ScTiCu4Al2 (P4/mmm, No. 123), neutral vacant Cu site, 32-atom simulation cell, with respect to the elemental phases by HSE (remark: doubtful: it includes the strain energy of another functional's geometry) -> ΔEf 0.90 eV
Fe3Ni (R-3m, No. 166), neutral vacant Ni site, 32-atom supercell, Ni-rich conditions by mBEEF (remark: doubtful: it includes the strain energy of another functional's geometry) -> ΔEf 2.16 eV
Al7P4Sb3 (R3, No. 146), neutral vacant Al site (site 1 of 3), 42-atom simulation cell, with respect to the elemental phases by r²SCAN -> ΔEf 4.87 eV
Rb2ThPbS4 (P2/m, No. 10), neutral vacant Th site, 32-atom simulation cell, with respect to the elemental phases by GGA-PBEsol -> ΔEf 9.62 eV